DFT results

Q: What does MS-PBEl give for a neutral yttrium interstitial in Pd9TiY2 [P4/mmm] (24-atom host supercell, chemical potentials taken from the elemental phases) (remark: doubtful: it includes the strain energy of another functional's geometry)?
A: The E_form is 5.83 eV.